formula & system & method & remark & shortest S(adsorbate)-W(surface) bond length [Å] \\
\hline
adsorbed H$_{2}$S on bare W(110) & molecular adsorbate, areal density 0.88 nm⁻² & rev-vdW-DF2 & at best metastable, as a reacted form is lower in r2SCAN+rVV10 & 2.45 \\